Formula, Case, Method, Remark, Ground-state Bader charge of Ir [e], "QTAIM charge of Ir in the presence of the core hole, including the hole's charge [e]"
"Ir(111), with a quarter layer of O in fcc hollows (2×2)", "surface Ir atom (bonded to 9 Ir, and to C of the adsorbate; 1.2 Å below the adsorbate-free surface's top heavy atom) beside the adsorbed product of the step RuCp2 → Ru(C5H5)* + C5H5*, coverage 0.98 per nm²", r2SCAN on r2SCAN+rVV10 geometries, the product may have lower forms, 0.11, -0.07